The reaction 2 As (top layer) → As2(g) + a dimer vacancy (desorption of a group V dimer) at the two atoms of one dimer (bare As and bare As) on clean Ge(001)-(2×1) surface with As as the topmost atomic layer (in-plane supercell area 2.56 nm²) was studied in rev-vdW-DF2//r2SCAN+rVV10 (remark: not checked against measurements; for the first to leave a perfect terrace), where its ΔE$_{rxn}$ (separated products) equals 4.61 eV.
Within scalar-relativistic Hartree-Fock, the Br + Cs system (two neutral atoms in free space) (lowest electronic state obtained, classical binary collision, repulsive part of the potential only, energy in the centre-of-mass frame) (remark: not checked against measurements) is found to have a transport cross section at 100 eV of 5.87 Å², a transport cross section at 300 eV of 3.49 Å², a transport cross section at 1000 eV of 1.85 Å² and a transport cross section at 3000 eV of 0.963 Å².
the transition state of the gas-phase oxygen transfer Ir(MeCp) + N2O → IrO(MeCp) + N2 (triplet path) was studied in ωB97X-D3(BJ), where its N$_α$ − N$_β$ on the first reactant fragment equals 1.07.
the CH$_3$/Rh(111) adsorption system was studied in rev-vdW-DF2, where its change in zero-point energy upon adsorption equals 0.08 eV, its net Bader charge of the adsorbate equals -0.19 e, its work function shift on adsorption at 1 adsorbate per 1.01 nm² equals -0.39 eV and its maximum harmonic vibrational wavenumber of the adsorbate equals 2744 cm⁻¹.
Within r²SCAN, Al on Si's site in a stack of amorphous SiO2 between TiN(001) electrodes with 1.7 more O per nm² (10.4 Å from the electrode's outer plane at interface 2, in the amorphous SiO2, at a site bonded to 4 O, 8.6×10¹³ per cm²) (remark: one site in one model) is found to have a charge state at the electrode Fermi level of -1 e, a number of electrons transferred from the defect to the electrode (Bader) of -0.48, a Bader charge of the Al atom of 2.60 e and a minimum bond length at the Al atom (Al–O bond) of 1.72 Å.
a substrate-free Hf$_{0.5}$Zr$_{0.5}$O$_2$ film 6 cation layers thick, cut parallel to the (010) plane of the monoclinic P21/c crystal (Hf and Zr occupying alternate planes, 1×2 surface unit cell, adsorbate-free) was studied in r2SCAN+rVV10 (remark: not checked against measurements), where its surface stress along the 5.11 Å cell edge (tensile positive) equals 0.84 N/m, its surface stress perpendicular to the 5.11 Å cell edge (tensile positive) equals 4.83 N/m and its absolute off-diagonal component of the surface stress tensor, with one axis along the 5.11 Å cell edge equals 0.38 N/m.
The reaction Mo(PhEt)2 → Mo(PhEt)* + PhEt (Mo(PhEt)2 = bis(ethylbenzene)molybdenum) on amorphous Al$_2$O$_3$ with 7.2 OH per 100 Å² of surface (in-plane cell area 2.22 nm²) was studied in HSE06-D3(BJ)//r2SCAN+rVV10 (remark: r2SCAN+rVV10 missed its lab check on barriers; a lower path may exist; one patch of a glass that a learned potential made; other bonds change too; the saddle may be that of another motion; the slab has a lower form), where its activation energy E$_a$ referenced to the adsorbed state equals 2.16 eV and its transition-state energy referenced to the reactants at infinite separation equals 0.89 eV.
Within HSE, ordinary Zn–O bond in the vicinity of the interface of amorphous HfO$_2$ on amorphous InGaZn$_4$O$_7$ (0.2 Å into the amorphous HfO2 from interface 1, total charge 0, reaction: among the atoms of Zn-O + H2O, a step that breaks O-Hf and O-H and forms Ga-O, Zn-O, Zn-O, O-Hf and O-H) (remark: one path at one site in one model; an end point may not be fully relaxed; not checked against measurements) is found to have an energy of the reaction-path starting point relative to the neutral site and H$_2$O at infinite separation of 0.05 eV.
B in place of one Zr atom 4.3 Å below the Si-terminated ZrSi2(021) surface (axes c < a < b, B relaxes off the site) was studied in r2SCAN+rVV10 on rescaled rev-vdW-DF2 geometries (remark: the same calculation in rev-vdW-DF2 missed its lab check on pure metals; metastable, as a structure with a displaced host atom lies lower; reference state: a host atom moved far off its site; reference state: metastable, as the impurity lies lower away from the site), where its ΔE$_{seg}$ (this site minus the equivalent site at 4.6 Å depth) equals -0.40 eV.
Within GGA-PBEsol, B interstitial migration in alpha-Ta (path: the lowest for long-range travel) (remark: this method missed its lab check) is found to have an E$_m$(ΔV/V$_0$ = -1.5%, hydrostatic strain) of 1.046 eV, an E$_m$(ΔV/V$_0$ = +1.5%, hydrostatic strain) of 1.042 eV, a diffusion barrier with -2% equibiaxial strain applied in the (110) plane (most favourable orientation) of 0.938 eV, a diffusion barrier with +2% equibiaxial strain applied in the (110) plane (most favourable orientation) of 1.073 eV, a migration energy at -1% strain under uniaxial stress along [100], most favorable orientation of 0.976 eV and a migration energy at +1% strain under uniaxial stress along [100], most favorable orientation of 1.080 eV.
Within RPBE ΔSCF on r2SCAN+rVV10 geometries, a surface Cu atom (bonded to 9 Cu, and to O of the adsorbate; 0.1 Å above the adsorbate-free surface's top heavy atom) beside intact adsorbed CF3COOH on adsorbate-free Cu(111) (at a coverage of 1.14/nm²) (remark: its lab check passed, but had no case like this) is found to have a BE(Cu 2p3/2) relative to the Fermi edge with single-line experimental calibration of 932.47 eV and a binding energy offset of the copper 2p3/2 photoemission peak from the substrate's own peak of -0.34 eV.
a single interstitial Mo atom in a-Ta$_2$O$_5$ (q = 0, ensemble mean over amorphous models, lowest-energy site in each) was studied in r2SCAN+rVV10 on r2SCAN geometries (remark: not checked against measurements; a learned potential made the glass), where its solution energy relative to bulk Mo equals 2.46 eV and its E$_{sol}$ (ref. free Mo atom) equals -3.52 eV.
Within r2SCAN on HSE06 geometries, a Mg dopant on a Sn site in rutile SnO$_2$ (charge 0, spin 1, about C2v symmetry, nucleus: Sn with 6 O at 2.01 to 2.15 Å, 2.15 Å from the atom with the most spin, mean of 2 alike) is found to have a Voronoi spin population of the atom of -0.007 electrons.
Within r²SCAN, interstitial H near the interface of Hf0.5Zr0.5O2/SiO2 on Si(001) (4.8 Å into the amorphous Hf0.5Zr0.5O2 from interface 2, the first interface of SiO2 with Hf0.5Zr0.5O2, bonded to 1 O at charge +1, bonded to 1 Hf + 2 Zr at charge -1) (remark: one site in one model; one charge is only metastable; the H stays a proton, with its electrons on the stack's own atoms; the same calculation in HSE06 missed its lab check) is found to have an E$_t$ − E$_v$ (+1/0), Si of 0.95 eV and an E$_t$ − E$_v$ (0/-1), Si of -1.05 eV.
wurtzite AlN with Lu on 33.3% of the cation sites ((0001) film at 0% biaxial strain, one quasi-random Al32Lu16N48 cell, single domain) was studied in LDA (remark: not checked against measurements), where its elastic stiffness C$_{11}$ equals 283 GPa, its elastic stiffness C$_{12}$ equals 145 GPa, its elastic stiffness C$_{13}$ equals 134 GPa, its elastic stiffness C$_{33}$ equals 217 GPa and its elastic stiffness C$_{44}$ equals 88 GPa.
Within r2SCAN+rVV10, SiHCl$_3$ on 4H-SiC(0001) terminated by one OH group per surface Si atom (coverage 1.02 × 10¹⁴ cm⁻², molecular state) (remark: an idealized termination) is found to have a nearest nonbonded approach of adsorbate Cl to surface H of 2.70 Å, a largest Δd(Si-Cl) on adsorption of 0.002 Å and a largest Δd(Si-H) on adsorption of 0.000 Å.
Within ωB97X-D3(BJ), gaseous Cu(acac)(NCMe)⁺ (doublet, cation of: (acetonitrile)(acetylacetonato)copper) is found to have a zero-point energy of 4.393 eV.
NbRuP [Pnma] (r²SCAN geometry, b < a < c setting) was studied in PBEsol + Boltzmann transport with a constant relaxation time (remark: the same calculation in r2SCAN missed its lab check on Hall coefficients for a constant mean free path; so anisotropic that a polycrystal's value can lie far from the mean), where its ordinary low-field Hall coefficient R$_H$ for B ∥ a at 295 K (negative for electrons) equals -0.344 ×10⁻¹⁰ m³/C, its initial slope dρ_H/dB of the ordinary Hall resistivity for B ∥ b at 295 K (negative if electron-like) equals -11.3 ×10⁻¹⁰ m³/C, its low-field ordinary Hall coeff. (295 K, B ∥ c, n-type negative) equals -12.8 ×10⁻¹⁰ m³/C and its orientation-averaged normal Hall coefficient at 295 K (low field, negative for n-type conduction) equals -8.12 ×10⁻¹⁰ m³/C.
Si–N bond cleavage by H2O in the hydrogen-rich nitride or polysilazane cluster model SiH$_2$(NH$_2$)-NHSiH$_3$ in aqueous solution (microsolvated by 3 additional waters, in pure water, associative channel) was studied in ωB97M-V/SMD//B3LYP-D4 (remark: this method missed its lab check; ωB97M-V's Si-N barriers are far below those from measured etch rates), where its gas-phase electronic contribution to ΔG‡ at 25 °C equals 40.4 kJ/mol, its solvation part of ΔG$_{act}$ (continuum model, T = 25 °C) equals -7.8 kJ/mol, its ZPE part of the Gibbs barrier (25 °C) equals 5.6 kJ/mol, its thermal enthalpy contribution to the Gibbs free energy of activation at 25 °C equals -2.4 kJ/mol and its −TΔS contribution to ΔG‡ at 25 °C equals 46.9 kJ/mol.
Within PBEsol on r2SCAN+rVV10 geometries, an MFM capacitor at V = 0 (film: Pca21 HfO$_2$ (001), both electrodes: TaN (111) with Ta termination) (abrupt monodomain MFM stack, ferroelectric of 8 cation layers, rs-TaN strained to its lattice, P with respect to cubic fluorite) (remark: the same calculation in r2SCAN+rVV10 missed its lab check; an electrode reconstructed; includes any change in the interface's bonding) is found to have a switching-induced shift of the electron injection barrier (P away from minus toward the electrode) of -0.61 eV.
Within HSE06 on r2SCAN+rVV10 geometries, an α-PbO$_2$-type (TiO$_2$)_8 cell with In occupying 2 and Sb occupying 2 of the Ti positions (most stable configuration found, cell and ions fully relaxed, C2/c symmetry) (remark: not checked against measurements; the α-PbO2-type cell's phonons weren't tested) is found to have a calculated band gap E$_g$ of 4.36 eV.
A Zn atom (with a share of the trapped electrons; neighbours O at 1.88, 2.03 and 2.26 Å; nearest metal Zn at 2.45 Å; 1.56 Å from the defect) at an O vacancy (charge 0; the missing O was bonded to 1 In and 3 Zn; nearest metals Zn at 1.5 Å, Zn at 1.6 Å, In at 2.0 Å, Zn at 3.1 Å and Ga at 3.6 Å) in a-In–Ga–Zn–O with cation ratio In:Ga:Zn = 2:1:2 was studied in r²SCAN (remark: such values missed their lab check; a learned potential made the glass; the sign means little, as η is near 1), where its ⁶⁷Zn quadrupole coupling constant (C_Q) equals -28.2 MHz and its EFG asymmetry parameter η equals 0.88.
An O atom (bonded to 1 In and 2 Ga at 1.83 to 2.16 Å) (the higher in coupling of 2 such) in amorphous InGaZnO$_4$ quenched at 3 K/ps (quenched, defect-free, sample ID 1) was studied in r²SCAN (remark: such values missed their lab check; a learned potential made the glass), where its ¹⁷O quadrupole coupling C_Q (eQV_zz/h) equals 4.34 MHz and its EFG asymmetry parameter η equals 0.12.
The band of the In-O stretch of OH bonded to Hf and In (mixed with the skeletal bend at Hf bonded to three Cl and two O; skeletal bend at OH bonded to three In; one mode per cell) at the reacting site after the step O-H* + HfCl4 → O-HfCl3* + HCl on hydroxylated (111) facet of bixbyite-structured In$_2$O$_3$ with 3.4 bridged OH groups/nm² (1.8 nm² per periodic cell) was studied in r2SCAN+rVV10 (remark: the product may have lower forms), where its bond length averaged over the stretching bonds equals 2.178 Å and its axial component of the bond's Cartesian interatomic force constant equals 5.6 eV/Å².